DFT results

| compound | space group | method | mean density of states in a window of roughly ±0.2 eV centred on EF [states/eV per atom] |
|---|---|---|---|
| TiVMoSi6 | P2, monoclinic | WC | 0.402 |